hydroxylated monoclinic HfO2(-111) surface (2.3 terminal OH/nm², 2.3 bridging OH/nm²), C atom (bonded to O and Co; C-O 1.14 Å, C-Co 1.78 Å) of intact adsorbed Co(CO)3(NO), adsorbate coverage of 0.76 per nm²; r²SCAN ΔSCF on r²SCAN+rVV10 geometries (remark: not checked against measurements; a bond of the surface opens); initial-state part of the C 1s shift (relative to C bonded to O and Co in gaseous Co(CO)3(NO)): -0.56 eV
non-crystalline In–Ga–Zn oxide with [In]:[Ga]:[Zn] = 5:1:3, O atom (bonded to 2 In and 2 Zn; to 1 In and 2 Zn without the defect; 2.61 Å from the defect) at an O vacancy with one H 3.7 Å away (charge +1; as H on metal; the missing O was bonded to 3 In and 1 Zn; the metals nearest to the vacant site are Zn at 1.6 Å, In at 2.1 Å, In at 2.6 Å, Zn at 3.0 Å and In at 3.0 Å); LAK on r²SCAN geometries (remark: such values missed their lab check; a learned potential made the glass); quadrupole coupling C_Q of ¹⁷O: -2.07 MHz
H/AlN(0001), with the reaction site excluded from the H coverage, reaction AlCH3(g) + NH2* → NH(AlH(CH3))* (insertion in a surface bond) at a surface Al atom, 3/4 ML H, with an H-terminated Al neighbour, 1.00 nm² supercell; rev-vdW-DF2//r²SCAN+rVV10 (remark: not checked against measurements; the surface rearranged as it relaxed); reaction energy (from the separated reactants to the product): -3.21 eV
non-crystalline In–Ga–Zn oxide with [In]:[Ga]:[Zn] = 2:1:1, H atom (neighbours Ga at 1.53 Å (which has 3 O); nearest O at 2.14 and 2.80 Å) at an O vacancy with one H 3.1 Å away (charge -1; as H on metal; the missing O was bonded to 1 Ga and 2 Zn; the metals nearest to the vacant site are Zn at 1.6 Å, Ga at 1.6 Å, Zn at 2.2 Å, Zn at 2.6 Å and In at 3.3 Å); DFT (r2SCAN) (remark: such values missed their lab check, which had only other elements; a learned potential made the glass; the structure isn't a minimum in HSE06; it may ionize in a larger cell; metals trap two of the electrons, and in HSE06 such forms are almost never as stable as charge +1); quadrupole coupling C_Q of ²H: 0.080 MHz; field-gradient asymmetry η: 0.11
atomic N adsorbed on GaAs(100)-(2×2), ending in As dimers with one H each, 0.78 adsorbates per nm²; ωB97M-V//r²SCAN+rVV10 (remark: not checked against measurements; at best metastable, as a reacted form is lower in r2SCAN+rVV10; a bond of the surface opens); adsorption energy (negative if bound): -3.72 eV; adsorption energy (against half a free N2 molecule): 1.29 eV
H3PO4-assisted hydrolysis of the Si–N bond in the silicon nitride cluster model Si(OH)3-NHSi(NH2)3 in aqueous solution, 1 M etchant, 3 more waters treated explicitly, associative channel; LC-ωPBE-D3(BJ)/SMD//B3LYP-D4 (remark: this method missed its lab check; the change with temperature is unreliable; ωB97M-V's Si-N barriers are far below those from measured etch rates); log10 of the Eyring rate per bond in s⁻¹ (80 °C, 1 mol/L of etchant): 3.8; log10 of the Eyring rate per bond in s⁻¹ (160 °C, 1 mol/L of etchant): 5.4
5.8 HF/nm² adsorbed on fluorinated α-Al2O3(0001) with an initial bridging-F coverage of 15.3 nm⁻², surface unit cell of 1.37 nm²; r²SCAN+rVV10 (remark: a rebuilt layer, which a real surface needn't reach); shift of the vacuum level from the unmodified surface (against the potential deep in the slab): -0.92 eV
the reaction RuH2(PF3)4* → RuH(PF3)4* + H* on Al/Ru-terminated RuAl(110); rev-vdW-DF2 (remark: an earlier saddle may be higher; further bonds break past the saddle); Ru-H distance in the transition state (breaking bond): 1.89 Å; magnitude of the transition state's imaginary frequency (rigid slab): 315 cm-1; net Bader charge on the adsorbate in the transition state: -0.50 e; zero-point correction to the forward barrier: -0.02 eV
oxidation of the Si–Si bond in the silicon cluster model Si(OH)3-SiH2F by HO2⁻ in aqueous solution, 3 additional explicit water molecules, 1 M etchant, stepwise oxidation; ωB97M-V/C-PCM//B3LYP-D4 (remark: this method missed its lab check); Gibbs energy barrier at 25 °C (largest rise from the reactants or any minimum reached first): 34.2 kJ/mol; log10 of the Eyring rate per bond in s⁻¹ (25 °C, 1 mol/L of etchant): 6.8
orthorhombic TiSi [Pnma], Nb solute, element-rich limits at μi = μi(pure element) or where a vacancy formation energy reaches zero, other compounds neglected; RPBE on r²SCAN geometries (remark: the same calculation in r2SCAN missed its lab check); equilibrium activation energy of diffusion by Ti vacancies, from its most stable site (Ti-rich): 6.66 eV; equilibrium activation energy of diffusion by Ti vacancies, from its most stable site (Si-rich): 5.18 eV
AlSb [F-43m], Sb on Al's site at the Sb core of the 30° Shockley partial, Burgers vector 1/6⟨112⟩, line along ⟨110⟩, glide plane (111), core structure: glide set, with its core atoms paired along the line, one defect per 17.5 Å of line; HSE06 on r²SCAN geometries (remark: not checked against measurements); most stable charge state (at the core, Fermi level at mid-gap): -2 e; most stable charge state (in the bulk, Fermi level at mid-gap): 1 e; transition level above the bulk valence band (+2/+1, in the bulk): 0.52 eV; transition level above the bulk valence band (+1/0, in the bulk): 0.91 eV; transition level above the bulk valence band (0/-2, in the bulk): 1.73 eV
initially bare α-quartz SiO2(0001), closed by siloxane bridges, then modified (added HCl: 7.0 per nm²), recoil ejection of H from the surface, kick along the outward normal to the H atom and not to its ligands, which has 1 H-Cl bond to the surface or its ligands and lies 0.05 Å below the highest atom, 1.44 nm² cell at 0 K; r²SCAN molecular dynamics (remark: not checked against measurements); outward kinetic energy left to the H once it has escaped (estimated after a recoil of 6.211 eV): 0.23 eV; outward kinetic energy left to the H once it has escaped (estimated after a recoil of 6.685 eV): 0.85 eV